trigonal Ni2Al (P-3m1) by LDA -> density of states within about 0.2 eV of the Fermi level 0.558 states/eV per atom